First-principles data

formula & space group & system & theory & remark & result \\
\hline
ScHfAg & Pnma & (001) surface, 18.1 Å film & rMS-RPBEl & - & density of states within about 0.2 eV of the Fermi level 1.469 states/eV per atom \\
RuTlTeO6 & P312 & (11-20) surface, 10.5 Å film & HSE & - & theoretical band gap 0.0 eV \\
MgLaPt4Al2 & R-3m, No. 166 & - & GGA-PBEsol & without LO-TO splitting & top optical phonon 368 cm-1 \\
Sc2Ir & Fd-3m, No. 227 & cobalt substituting for iridium, sublattice concentration 1/8 & GGA-PBEsol & - & substitution energy 1.5 eV \\
(11-20) CsMgTlCl6 surface & P312, No. 149 & 6.6-Å-thick slab & HSE & - & mean distance to the nearest neighbour 2.511 Å; distance between the film's outermost nuclei 6.926 Å; shortest distance between two atoms 2.276 Å \\
CrMnCoSi & F-43m, No. 216 & - & r²SCAN & doubtful & volume 12 Å³/atom \\
BaMo2O6 & P-31m, No. 162 & - & r²SCAN & doubtful: the average over energy may be far from the value at the Fermi level itself, and can even change the other way & density of states within about 0.4 eV of the Fermi level 0.339 states/eV per atom \\
Ti2Ni9Sb & P4/mmm, No. 123 & neutral nickel vacancy (site 2 of 4), supercell size: 48 atoms, reference: pure elements & DFT-LDA & doubtful: it includes the strain energy of another functional's geometry & defect formation energy 2.4 eV \\
La7Ni16 & Fmm2, No. 42 & cobalt substituting for nickel (6-fold site), sublattice concentration 1/32 & r²SCAN & - & density of states within about 0.4 eV of the Fermi level 0.659 states/eV per atom \\
(100) Mg7Sn surface & I4/mmm, No. 139 & 6.7-Å-thick slab & MACE-MPA-0 (machine-learned potential) & - & surface energy 0.6 J/m2 \\
Ti2CoIn & C2/m & (100) surface, 12.3 Å film & HSE & - & density of states within about 0.2 eV of the Fermi level 0.502 states/eV per atom \\
(11-20) Al4NP3 surface & R3m, No. 160 & 9.2-Å-thick slab & BEEF-vdW & - & electron affinity 4.5 eV \\
Sr2ZnNSb & P21/m, No. 11 & neutral strontium-on-zinc antisite defect, cell size N_atoms = 30 & r²SCAN & - & mean outward shift of the defect site's first shell of neighbours 0.095 Å; largest shift of a host atom 0.313 Å \\
L10 AuCu & P4/mmm & Ca substituting for Cu, 1 in 16 & r²SCAN & - & density of states within about 0.4 eV of the Fermi level 0.300 states/eV per atom \\
AuAg5Zn6 & P-1, No. 2 & neutral gold-on-silver antisite defect (site 3 of 3), cell size N_atoms = 24 & GGA-PBEsol & doubtful: a label or description may not fit the structure that was computed & mean outward shift of the defect site's first shell of neighbours 0.003 Å \\
FePd2Zn & - & (110) film, about 8 Å thick, with Ag for the outermost Zn & r²SCAN & - & work function 4.6 eV \\